Calculated properties

Q: What does DFT (r2SCAN) give for tetragonal ditungsten boride (W$_{2}$B) in I4/m?
A: The volumetric mass density is 17.07 g/cm^3 and the E$_{compound}$ − E$_{competing}$ phases is -14 meV/atom.
As measured, W2B (tetragonal, I4/mcm) has a density of 17.09 g/cm³ (theoretical density).